DFT results

BiBa₂Br (#166), at the lattice parameters of Ba₂BiI
functional: evGW0@r2SCAN
computed band-gap energy: 1.88 eV